Computed values

According to HSE06-D3(BJ)//r2SCAN+rVV10, the etch reaction ScF3(s) + N2H4(g) → ScF3(N2H4)(g) of bulk ScF3 (Pm-3m) (remark: only r2SCAN+rVV10 has a lab check's verdict) has an overall reaction energy per atom removed of 2.20 eV.
At the r2SCAN ΔSCF level, an aluminum-for-germanium substitution next to a silicon-for-germanium substitution in alpha-quartz GeO2 (#152) (charge -1, atom: Si with 4 O at 1.59 to 1.65 Å, part of the defect) (remark: such values missed their lab check; the frozen core may make Si's shifts 10 to 20% too large) shows a core-level Si 2p binding-energy shift (relative to Si on Ge's site at charge 0) of -0.99 eV, an initial-state part of the Si 2p shift (relative to Si on Ge's site at charge 0) of -1.04 eV and a final-state (screening) part of the Si 2p shift (relative to Si on Ge's site at charge 0) of 0.05 eV.
According to optB88-vdW//rev-vdW-DF2, the MoSi2(112) surface reaction SiH2I2* → SiH2I* + I* (tetragonal structure, Si-terminated slab, 5.6 at./nm² of preadsorbed I) (surface cell area 1.24 nm²) (remark: the same calculation in rev-vdW-DF2 missed its lab check on clean surfaces' barriers; the surface itself rearranges; the layer rearranges into a higher form than its reference, and a lower one may exist; an adsorbed state may be short-lived; the barrier may be far too high, as the path may not begin at the reactant's lowest pose; the search may have missed a lower arrangement of the layer) has a reverse activation barrier from the separately adsorbed products of 0.88 eV.
According to a mean-field microkinetic model on RPBE//rev-vdW-DF2 (worse than guessing on published processes), CoSi2 growth by thermal ALD from Co(C5H5)(CO)2 and then Si3H8 on CoSi2(110) with Co/Si termination (doses: 10 Pa for 2 s then 100 Pa for 10 s, with 5 s purges) (remark: this model missed its lab check; the precursor already loosens a ligand as it lands; the model has no sink for the precursor's carbon, so any that stays limits growth; no growth of CoSi2, with solid C favoured; that may be false, as this functional puts deposition too far uphill) has a net Co growth per cycle (200 °C) of 0.00 atoms/nm², a net Si growth per cycle (200 °C) of 0.00 atoms/nm², a net Co growth per cycle (300 °C) of 0.00 atoms/nm², a net Si growth per cycle (300 °C) of 0.0068 atoms/nm², a net Co growth per cycle (400 °C) of 0.00 atoms/nm² and a net Si growth per cycle (400 °C) of 0.00 atoms/nm².
According to HSE06, C on O's site next to Zr on Hf's site in HfO2 (Pca21) (charge +1, spin 1/2, on the O site with 4 Hf at a mean 2.18 Å, about C1 symmetry) (remark: the electron may be partly the host's own) has a net spin on all the C atoms of 0.65 electrons, a net spin on all the Hf atoms of 0.10 electrons, a net spin on all the O atoms of 0.25 electrons and a net spin on all the Zr atoms of 0.00 electrons.
At the PBEsol ΔSCF on r2SCAN+rVV10 geometries level, an F atom (bonded to 3 Mo of the surface; one of 2 alike) of reacted hexafluorobutadiene (split into C4F4 (on Mo) and 2 × F (on Mo)) on bare Mo(110) (coverage 0.89 per nm²) (remark: not checked against measurements; other products may be lower) shows a core-level F 1s binding-energy shift (relative to F bonded to C in gaseous C4F6, a weighted mean over 6 such atoms, after adding the adsorbate-free surface's work function) of -4.82 eV.
According to r2SCAN+rVV10//rev-vdW-DF2, Al(C2H5)2(EtCp) adsorbed on Al-terminated NiAl(100) (remark: the same calculation in rev-vdW-DF2 missed its lab check; an adsorbate's ring lies on the surface, and has nearly left its metal; some starts fell apart, so it may be short-lived) has an adsorption energy (negative if bound) of -3.04 eV and a formation energy (against Al(s), CH4(g) and H2(g)) of 7.90 eV.
According to HISS, a Si vacancy near the SiO2/relaxed Si0.5Ge0.5(001) interface (1.8 Å into the Si0.5Ge0.5 from interface 2, at a site bonded to 1 Ge + 1 O + 2 Si) (remark: one site in one model; one charge is only metastable; the defect moves or rebonds away from this site; includes a wider rearrangement of the stack; the same calculation in HSE06 missed its lab check) has a transition level above valence band of Si0.5Ge0.5 (+2/+1) of -0.27 eV.